Calculated properties

We ran rVV10 on YSnSe2O [Cmme] and found that its lattice constant a is 5.528 Å, its lattice constant b is 5.568 Å and its lattice constant c is 15.16 Å.
When the (110) facet of BaSrAgBi [F-43m, #216] (film 8.6 angstroms in thickness) is calculated with HSE06, the computed band gap is 0.15 eV.
When the (11-20) facet of Sr2AuN [R3m, #160] (film 3.8 angstroms in thickness) is calculated with PBEsol, the computed band gap is 0.72 eV.
When iron substituting for nickel in GdNi2O4 [I41/a, #88] (1/8 substitution) is calculated with r²SCAN, the density of states within about 0.4 eV of the Fermi level is 0.209 states/eV per atom, the spin polarisation near the Fermi level is -70.89 %, the net spin moment of the cell is 34 μB and the largest spin moment on one atom is 6.753 μB.
When the (10-10) facet of Y3Au5 [P-62m, #189] (film 18.9 angstroms in thickness) is calculated with PBEsol, the computed band gap is 0.00 eV.
When the (110) facet of MoFe4 [I4/m, #87] (film 13.5 angstroms in thickness) is calculated with r²SCAN (remark: doubtful), the net moment is 1.94 μB per atom.
We ran PET-OMat-S (machine-learned potential) on Mg2Y3Au3In [Amm2, #38] and found that its volume is 23.1 Å³ per atom.
When cadmium substituting for silver (site 3 of 3) in Ag6Zn6Sn [C2/m, #12] (1/12 substitution) is calculated with HSE06, the substitution energy is 0.02 eV.
We ran r²SCAN on the (001) surface of K2Na2ThO4 [C2/m] (7.1 Å film) and found that its computed smallest direct gap is 2.023 eV.
When the (010) facet of KBr2 [C2/m, #12] (film 7.4 angstroms in thickness) is calculated with HSE06, the computed band gap is 3.19 eV.
We ran HSE06 on alpha-rubidium telluride and found that its computed band gap is 2.50 eV. As measured, Rb2Te (phase not stated) has a band gap of 3.3 eV.
We ran rev-vdW-DF2 on the (110) surface of RuCuZn2 [Fm-3m] (6.2 Å film) (remark: doubtful: it includes the strain energy of another functional's geometry) and found that its surface energy is 1.70 J/m².
When the (10-11) facet of hafnium(IV) nitride (Hf3N4) [R-3m, #166] (film 14.6 angstroms in thickness) is calculated with mTASK, the computed band gap is 1.85 eV. As measured, bulk Hf3N4 (cubic (c-Hf3N4), I-43d) has a band gap of 1.8 eV.
We ran rev-vdW-DF2 on ThSi2-type yttrium disilicide (remark: doubtful: it includes the strain energy of another functional's geometry) and found that its energy of formation is -0.54 eV per atom.
When the (100) facet of IrRhNi2 [I-4m2, #119] (film 3.6 angstroms in thickness) is calculated with LDA (remark: doubtful: it includes the strain energy of another functional's geometry), the surface energy is 3.22 J/m².
When U2N2Te [I4/mmm, #139] is calculated with r2SCAN+SOC, the density of states within about 0.2 eV of the Fermi level is 0.763 states/eV per atom, the largest spin moment on one atom is 1.850 μB and the largest orbital moment on one atom, in size is 1.164 μB.
When VWRu [P4/nmm, #129] is calculated with HSE06, the density of states within about 0.2 eV of the Fermi level is 0.401 states/eV per atom.
When CsRbCdNiF6 [F-43m] is calculated with PBEsol+U+SOC (remark: not the ground state; doubtful: it includes the strain energy of another functional's geometry), the energy of mixing from Rb2CdNiF6 and Cs2CdNiF6 in the Fm-3m structure is 2.244 meV/atom.
When the (001) surface of HfTa4C5 [I4/m] (8.9 Å film) is calculated with HSE06, the work function is 3.40 eV.
We ran HSE06 on PbSbO2I [Cmcm, #63] and found that its volume is 22.2 Å³ per atom.
We ran HSE06 on the (100) facet of BaMgAg2In [I-4m2, #119] (film 6.8 angstroms in thickness) and found that its computed band gap is 0.00 eV.
When the (010) facet of Cd2HgTe3 [Cmc21, #36] (film 11.9 angstroms in thickness) is calculated with HSE06, the surface energy is 0.17 J/m².
We ran PBEsol+DMFT on Fe8Co2Si [C2/m, #12] and found that its largest lasting moment of a d shell in the paramagnet is 2.177 μB and its largest instantaneous moment of a d shell is 2.539 μB.
When the (10-10) facet of Co2Ag [P-3m1, #164] (film 4.5 angstroms in thickness) is calculated with r²SCAN, the net moment is 1.28 μB per atom.